Calculated properties

1. tetragonal Cd4CsP3 [P4/mmm, tetragonal]: r2SCAN density 5.312 g/cm3, average distance from each atom to its closest neighbor 2.800 angstrom, unit cell dimension a 4.443 angstrom, lattice parameter c 10.70 angstrom, average nearest-neighbor distance at the 9-coordinate Cd site 2.985 angstrom
2. trigonal SnTi2S6 [P-3m1, trigonal]: r²SCAN+rVV10 density 3.635 g/cm3, average distance from each atom to its closest neighbor 2.472 angstrom, unit cell dimension a 3.505 angstrom, lattice parameter c 17.47 angstrom, average nearest-neighbor distance at the 6-coordinate Ti site 2.442 angstrom
3. Al3Rh2 [P-3m1]: r2SCAN density 6.237 g/cm3, average distance from each atom to its closest neighbor 2.500 angstrom, unit cell dimension a 4.159 angstrom, lattice parameter c 5.096 angstrom, average nearest-neighbor distance at the 11-coordinate Rh site 2.650 angstrom
4. orthorhombic Ir9CdMg2 [Imm2, orthorhombic]: r2SCAN density 17.88 g/cm3, average distance from each atom to its closest neighbor 2.675 angstrom, unit cell dimension a 8.259 angstrom, b-axis lattice constant 8.870 angstrom, lattice parameter c 4.796 angstrom, mean Mg–neighbor distance (12 nearest neighbors) 2.743 angstrom
5. hexagonal TaGe [P-6m2, hexagonal]: r2SCAN density 12.53 g/cm3, average distance from each atom to its closest neighbor 2.706 angstrom, unit cell dimension a 3.088 angstrom, lattice parameter c 4.070 angstrom, average nearest-neighbor distance at the 6-coordinate Ge site 2.706 angstrom
6. hexagonal ZnRbP [P-6m2, hexagonal]: r2SCAN density 3.858 g/cm3, average distance from each atom to its closest neighbor 2.768 angstrom, unit cell dimension a 4.076 angstrom, lattice parameter c 5.440 angstrom, average nearest-neighbor distance at the 12-coordinate Rb site 3.597 angstrom
7. tetragonal CaGa2Se4 (calcium selenogallate) [I422, tetragonal]: r2SCAN density 4.631 g/cm3, average distance from each atom to its closest neighbor 2.530 angstrom, unit cell dimension a 7.556 angstrom, lattice parameter c 6.224 angstrom, average nearest-neighbor distance at the 4-coordinate Ga site 2.418 angstrom [measured: CaGa2Se4 (BaIn2Se4 type, Fddd): density = 4.68 g/cm³ (directly measured density)]
8. NbTaC2 [P4mm]: r2SCAN density 11.06 g/cm3, average distance from each atom to its closest neighbor 2.217 angstrom, unit cell dimension a 3.161 angstrom, lattice parameter c 13.44 angstrom, average nearest-neighbor distance at the 6-coordinate Nb site 2.244 angstrom
9. monoclinic Au2AgPd6Lu3 [C2/m, monoclinic]: r2SCAN density 13.41 g/cm3, average distance from each atom to its closest neighbor 2.861 angstrom, unit cell dimension a 9.856 angstrom, b-axis lattice constant 5.899 angstrom, lattice parameter c 7.104 angstrom, angle between the a and c axes of the conventional cell 92.93 °
10. monoclinic NbSO [Pm, monoclinic]: r²SCAN+D3(BJ) density 4.671 g/cm3, average distance from each atom to its closest neighbor 2.178 angstrom, unit cell dimension a 5.289 angstrom, b-axis lattice constant 3.178 angstrom, lattice parameter c 5.963 angstrom, angle between the a and c axes of the conventional cell 90.67 °
11. Ba2RhVO6 [Fm-3m]: r2SCAN density 6.994 g/cm3, average distance from each atom to its closest neighbor 2.100 angstrom, unit cell dimension a 7.927 angstrom, average nearest-neighbor distance at the 6-coordinate V site 1.904 angstrom
12. cubic CdZn3S4 [P-43m, cubic]: r2SCAN density 4.333 g/cm3, average distance from each atom to its closest neighbor 2.369 angstrom, unit cell dimension a 5.511 angstrom, mean Zn–neighbor distance (4 nearest neighbors) 2.349 angstrom, mean Cd–neighbor distance (4 nearest neighbors) 2.506 angstrom